transition-state theory on r2SCAN+rVV10 run on amorphous HfO2 with 6.7 OH per 100 Å² of surface, reaction [C5H9O2]* + HfCp(NMe2)3 → NMe2* + [C5H9O2]Hf(C5H5)(NMe2)2* (HfCp(NMe2)3 = (cyclopentadienyl)tris(dimethylamido)hafnium) at a full inhibitor layer of pivalic acid (bound by tBuCOOH + OH* → C5H9O2* + H2O; 3.3 per nm²), less one molecule per cell,, 1.19 nm² supercell, gas pressure 10 Pa (remark: not checked against measurements; a product has no bond to the surface, and might desorb; an unconfirmed saddle; one patch of a glass that a learned potential made; with estimated vibrations) finished: log10 of the net turnover frequency in s⁻¹ at 150 °C, neglecting competing reactions = -17.9, log10 of the net turnover frequency in s⁻¹ at 250 °C, neglecting competing reactions = -15.6, log10 of the net turnover frequency in s⁻¹ at 350 °C, neglecting competing reactions = -14.0
r2SCAN-D4//ωB97X-D3(BJ) run on product complex for the gas-phase abstraction reaction RhF6 + H → RhF5 + HF, triplet electronic state (remark: not checked against measurements) finished: ΔH(298 K) relative to separated reactants = -371.4 kJ/mol
HSE06 ΔSCF on r2SCAN geometries run on tungstenite (tungsten disulfide) (P6_3/mmc), N dopant on a S site neighboring a N dopant on a S site (NS–NS), 2H polytype, at the measured lattice, charge 0, atom: W with 2 N at 2.01 Å and 4 S at 2.42 to 2.45 Å, 2.0 Å from the defect (remark: such values missed their lab check, which had only other elements) finished: W 4f core-level binding energy shift from the defect-free crystal = 0.19 eV
r2SCAN+rVV10 run on bare TiN(100) surface, reaction Hf(MeCp)2Me(OMe) → Hf(MeCp)2Me* + OMe* (Hf(MeCp)2Me(OMe) = methoxo(methyl)bis(methylcyclopentadienyl)hafnium), supercell area of 1.16 nm² finished: partial charge of the reacting Ti atom at the transition state from Bader analysis = 1.90 e, partial charge of the reacting Hf atom at the transition state from Bader analysis = 2.12 e, partial charge of the reacting O atom at the transition state from Bader analysis = -1.22 e
HSE06 on r2SCAN+rVV10 geometries run on wurtzite GaN with 33.3% Sc on the cation sublattice, (0001) film, εxx = εyy = 0%, single SQS cell (Ga32Sc16N48), lowest unconstrained switching pathway found, 48 f.u. switched (remark: not checked against measurements) finished: energy barrier for polarization reversal = 81.8 meV per formula unit
LAK on r2SCAN geometries run on amorphous InGaZnO4, Ga atom (bonded to 4 O; 3.75 Å from the defect) at interstitial H (charge -1; as H on metal; nearest metals Zn at 1.6 Å, Ga at 1.9 Å, Zn at 2.7 Å, Zn at 3.0 Å and Zn at 3.6 Å) (remark: such values missed their lab check; a learned potential made the glass; usually not the lowest form at this charge; the sign means little, as η is near 1) finished: ⁷¹Ga quadrupole coupling constant (C_Q) = -17.2 MHz
LAK on r2SCAN geometries run on a-In–Ga–Zn–O with cation ratio In:Ga:Zn = 5:1:6, O atom (bonded to 3 In and 2 Zn; to 3 In and 1 Zn without the defect; 2.42 Å from the defect) at an O vacancy holding one H (charge +1; as H on metal; the missing O was bonded to 2 In and 2 Zn; nearest metals Zn at 2.0 Å, In at 2.3 Å, Zn at 2.4 Å, In at 2.5 Å and Zn at 2.9 Å) (remark: such values missed their lab check; a learned potential made the glass) finished: C_Q (e²qQ/h) of ¹⁷O = 1.80 MHz
ωB97X-D3(BJ) run on the gas-phase protolysis SiCl(CH3)3 + CH3OH → SiCl(CH3)2(OCH3) + CH4 finished: d(Si-C) for the reacting bond of reactant 1 = 1.86 Å, Mayer bond order (MBO) of the reactive Si–C bond in the first reactant = 1.15, Hirshfeld charge of Si in the first reactant = 0.39 e, d(H–O) of the reacting bond in the second reactant = 0.96 Å, MBO(H–O) for the reacting bond in the second reactant = 0.98
RPBE run on regular near-interface C-C bond in SiO2/polar-face 4H-SiC (model 4), 1.1 Å into the 4H-SiC from interface 1, the Si face, (0001), of 4H-SiC against SiO2, total charge 0, reaction: C-C + HCl → C-Cl + H-C (remark: one path at one site in one model; not checked against measurements) finished: barrier for the forward reaction = 4.36 eV
rev-vdW-DF2 run on surface reaction TaNCl2(a) → TaNCl(a) + Cl(a) on the N termination of ε-TaN(10-11) (remark: this method puts whole depositions too far uphill) finished: energy of reaction with all species adsorbed separately = -0.12 eV
r2SCAN+rVV10 run on clean Ru(0001) surface, butyl(dimethylamino)dimethylsilane adsorbed, supercell area of 1.01 nm² (remark: crowded by its periodic images) finished: minimum N(molecule)–Ru(surface) distance = 2.33 Å, percentage elongation of the most stretched Si-N bond of the adsorbate = 5 %, net molecular charge in the adsorbed state (Bader partitioning) = -0.02 e
r2SCAN+rVV10 run on wurtzite AlN with 16.7% Lu on the cation sublattice, (0001) film, εxx = εyy = +2%, single SQS cell (Al40Lu8N48), lowest unconstrained switching pathway found, 48 f.u. switched (remark: not checked against measurements) finished: energy barrier for polarization reversal = 67.0 meV per formula unit
ωB97M(2)//PBE0-D3(BJ) run on the gas-phase reaction BiH2(OH) → BiH2 + OH (remark: not checked against measurements) finished: bond-breaking enthalpy at 298 K = 283.6 kJ/mol
DD-r2SCAN run on wurtzite zinc oxide (P6_3mc), missing Zn atom (VZn), total spin moment of 3 μB in the +1 charge state and 2 μB in the 0 charge state (remark: such values missed their lab check) finished: vertical emission energy for recombination of a conduction band electron with the defect in charge state +1 = 1.56 eV, E_abs for electron photoemission to the conduction band from q = 0 (vertical) = 3.25 eV, Eem for hole capture at q = 0 (vertical, if radiative) = 0.10 eV, vertical photoionisation energy for hole release from charge state +1 = 1.79 eV
ωB97M-V/SMD//B3LYP-D4 with no outer waters run on aqueous [Ge(H2PO4)2(OH)2(H2O)], trigonal bipyramidal, singlet, ligand bound by 2 phosphoryl O, protonated at phosphoryl O ×4; ligand, in any protonation state: phosphate finished: HOMO level = -11.050 eV, LUMO energy level (E_LUMO, potentially a diffuse state) = 0.420 eV, solvation energy ΔE_solv in implicit solvent = -161.5 kJ/mol, total dipole moment = 13.52 D
harmonic transition-state theory on optB88-vdW//rev-vdW-DF2 run on elementary step CHCO* + * → CHC* + O* on Mo(321) (remark: the same calculation in rev-vdW-DF2 missed its lab check on barriers) finished: log10 of the forward rate constant in s⁻¹ at 200 °C = 9.8, log10 of the forward rate constant in s⁻¹ at 300 °C = 10.4, log10 of the forward rate constant in s⁻¹ at 400 °C = 10.9, log10 of the reverse rate constant in s⁻¹ at 300 °C, per site at unit coverages = -4.6